Simulation summary

With r²SCAN-D4//PBE0-D3(BJ), we obtain for the gas-phase reaction IF5 → IF4 + F (remark: not checked against measurements) a BDE_298 of 378.2 kJ mol⁻¹. With r²SCAN+rVV10, we obtain for BuNH2 adsorbed on Si(100)-(2×1), with one Cl on each dimer atom (molecular adsorption, coverage 0.85 nm⁻²) an adsorbate charge state from Bader charge analysis (net charge, electron gain negative) of 0.04 e and a change in vacuum level on adsorption of -0.98 eV. With HSE06 + one-dimensional multiphonon theory, we obtain for a substitutional osmium impurity at the aluminum site in alpha-Al2O3 (M_tot = 1 μ_B at q = 0, M_tot = 0 μ_B at q = -1) (remark: such values missed their lab check badly, and real capture can be far faster) a direct nonradiative multiphonon electron capture cross section at room temperature, initial charge state 0 of 2.4e-23 cm², a direct nonradiative multiphonon electron capture cross section at T = 150 K, initial charge state 0 of 1.6e-23 cm², a direct nonradiative multiphonon electron capture cross section at T = 450 K, initial charge state 0 of 7.3e-23 cm², an electron capture coefficient C_n at room temperature by direct multiphonon capture, initial charge state 0 of 4.6e-16 cm³/s and a local Arrhenius activation energy of the electron-capture cross-section σ_n at about 300 K, trap charge 0 before capture of 0.05 eV. Calculations on an O atom (in a molecule with no bond to the surface; bonded to C; accepting 2 H bonds from O) of intact adsorbed hexafluoroacetylacetone (enol) on amorphous SiO2 with 4.1 OH groups/nm² (surface coverage 0.69 nm⁻²) with r²SCAN ΔSCF on r²SCAN+rVV10 geometries (remark: not checked against measurements; one small patch, and a learned potential made the glass; the surface is metastable, as it has a lower form) yield a core-level O 1s binding-energy shift (relative to O bonded to C in gaseous Hhfac) of -0.45 eV, an initial-state part of the O 1s shift (relative to O bonded to C in gaseous Hhfac) of 0.35 eV and a final-state (screening) part of the O 1s shift (relative to O bonded to C in gaseous Hhfac) of -0.80 eV. With ωB97M-V without VV10//ωB97X-D3(BJ), we obtain for gaseous GeH4 (name: germane) a molecular dipole moment of 0.00 D. With ωB97M(2) with measured sublimation enthalpies and rev-vdW-DF2's formation energy of the solid, we obtain for the reaction 2 Ru(dmbd)(CO)3(g) + 3 SiH2I2(g) → Ru2Si3(s) + 6 C2H2(g) + 6 CO(g) + 7 H2(g) + 3 I2(g) (dmbd: 2,3-dimethylbutadiene) (remark: the same calculation in ωB97M-V missed its lab check) a ΔH(298 K) of reaction of 19.25 eV. With r2SCAN, we obtain for an O atom (bonded to 1 In and 2 Ga; 2.93 Å from the defect) at interstitial H (charge -1; as H on metal; nearest metals In at 1.7 Å, Zn at 3.0 Å, Ga at 3.2 Å, Zn at 3.4 Å and Zn at 3.5 Å) in amorphous InGaZnO4 (cooled at 270 K/ps) (remark: not checked against measurements; a learned potential made the glass; usually not the lowest form at this charge; without the cell's charged background, about 0.2 eV higher per unit of positive charge; with the core hole its sign may differ) an O 1s BE shift (initial state only) vs. mean O BE of the defect-free film of 0.00 eV and an initial-state O 1s core-level binding energy shift relative to the same atom in the defect-free structure of -0.35 eV. With RPBE-D3//r²SCAN+rVV10, we obtain for AlCl3/F-covered GaN(0001), 3 F per 4 top Ga (coverage 0.95 per nm², reacted: split into AlCl2 (on F and Ga) and Cl (on Ga), 1 Al-Cl bond opened) (remark: not checked against measurements; the slab has an unscreened polarization field; counts from the monomer, though the vapour can be largely dimers; other products may be lower) an E_ads for reactive adsorption from the gas phase (negative if exothermic) of -3.27 eV. Calculations on Si substituting for Ni at the coincidence interface of Si-terminated NiSi2(111) with Ta-terminated WC-type TaN(0001) (7:12 surface-cell coincidence at 10.9° rotation, TaN strained by -1% and -1%, one antisite atom per 0.88 nm²) with r2SCAN (remark: this method missed its lab check; an idealized interface, with no sites tried inside the TaN; the host has moments that may be an artifact; the conductor would break within itself first) yield a Rice–Wang strengthening energy per antisite atom on the NiSi2 fracture surface (positive if strengthening, negative if embrittling) of 0.04 eV and a change in W_sep per unit area, antisite on the NiSi2 side after fracture of 0.01 J m-2. Calculations on substitutional O on the As site at the (111) intrinsic stacking fault in AlAs in F-43m (defect charge of +1) with PBEsol on r²SCAN geometries (remark: not checked against measurements) yield a dopant segregation energy at the site closest to the fault plane, taken from the side of the polar fault with the lower dopant energy, negative values meaning segregation is favored of -0.013 eV and a dopant segregation energy at the most favorable site near the fault, taken from the side of the polar fault with the lower dopant energy, negative values meaning segregation is favored of -0.044 eV. With HSE06 ΔSCF on r²SCAN+rVV10 geometries, we obtain for a Cl atom (bonded to Hf, and to Hf of the surface; accepting an H bond from O; one of 2 alike) of intact adsorbed HfCl4 on hydroxylated (-111) surface of monoclinic HfO2 with 2.3 terminal and 2.3 bridging OH groups per nm² (surface coverage 0.76 nm⁻²) (remark: not checked against measurements; partly dissociated, with a bond stretched by over 18%; at best metastable, as a reacted form is lower; a bond of the surface opens) a chemical shift ΔE_b of the chlorine 2p3/2 binding energy relative to chlorine bonded to hafnium in HfCl4 vapour of -2.39 eV. Calculations on an unsupported 6-cation-layer ZrO2 (110) slab cleaved from the tetragonal P42/nmc phase (orientation referred to a 3.6 Å × 3.6 Å × 5.2 Å cell, in-plane strain ε_xx = ε_yy = -3%, uncovered faces) with LDA on r²SCAN+rVV10 geometries (remark: not checked against measurements; it may have no barrier to the lower form; only metastable) yield a specific surface energy (mean of both faces, relative to the equally strained crystal) of 2.00 J m-2, an energy with respect to strain-free monoclinic bulk (P21/c) of 586.2 meV per cation and a size of the vacuum-level shift from one face to the other of 0.00 eV.